We ran DFT-PBEsol on a neutral Ru-on-Sn antisite in TiRuIrSn (space group I-4m2) (32-atom cell) and found that its average DOS within approximately ±0.4 eV of the Fermi level is 0.423 states/eV per atom.